Ba4O3F (space group Pm-3m) | DFT (PBEsol) | bulk modulus: 74 GPa
ZnGePAs (space group Cc) | PET-OMat-S (machine-learned potential) | bulk modulus: 65 GPa
orthorhombic AlHf2Si2 (space group Immm, orthorhombic) | PET-MAD-S 1.6 (machine-learned potential) | bulk modulus: 135 GPa
tetragonal AlGa2AuBa (space group I-4m2, tetragonal) | DFT (PBEsol) | bulk modulus: 65 GPa
tetragonal ordered ZnS0.8Te0.2 (space group I-4m2, tetragonal) | rev-vdW-DF2 | bulk modulus: 66 GPa
orthorhombic SnBePAs (space group I2_12_12_1, orthorhombic) | DFT (PBEsol) | bulk modulus: 72 GPa
orthorhombic Al2GaPAs2 (space group Imm2, orthorhombic) | PET-OMAD-S (machine-learned potential) | bulk modulus: 71 GPa
tetragonal PtLaBN (space group P4/nmm, tetragonal) | DFT (PBEsol) | bulk modulus: 185 GPa